r2SCAN meta-GGA gives Ti diffusion along the coincidence interface of Rh(111) with Ti-terminated TiN(111) (matched at 16:13 surface cells, rotated by 13.9°, TiN strained by -0.4% and -0.4%) (remark: this method missed its lab check; an idealized interface; metastable, as the host can rebuild around the defect) an activation energy for migration of the Ti–vacancy pair on Rh sites along [-101] of 2.06 eV and an activation energy for migration of the Ti–vacancy pair on Rh sites along [1-21] of 2.06 eV.